Simulation summary

LDA run on CaInSCl (space group R3m) finished: formation energy = -1.63 eV per atom
GGA-PBEsol run on trigonal CInNSi (space group No. 156) finished: formation energy = -0.12 eV per atom
GGA-PBEsol run on Mg2La2Li2Si3Ge (space group C2) finished: formation energy = -0.53 eV per atom
HSE run on ZrVSe3Te (space group P3m1) (remark: doubtful: it includes the strain energy of another functional's geometry) finished: formation energy = -1.12 eV per atom